DFT results

Within PBEsol, LaCo12B6 (R-3m) is found to have a lattice constant a of 9.342 Å and a c-axis length of 7.352 Å. In experiments on it, a = 9.53, c = 7.498 Å (SrNi12B6 type, 300 K).